Calculated properties

When the (101) surface of TaReO6 in P21 is calculated with r2SCAN meta-GGA (remark: perhaps lowered by a distortion), the surface energy is 0.7 J/m2.
When the CoGeO4(310) surface in Cmmm is calculated with r2SCAN meta-GGA, the surface energy is 1.0 J/m2.
When the NaBa2SrCaB3N6(13-1) surface in C2/m is calculated with r2SCAN meta-GGA (remark: may be polar), the surface energy is 1.1 J/m2.
We ran r2SCAN meta-GGA on the (130) surface of LaY2O4 in Cmcm and found that its surface energy is 0.9 J/m2.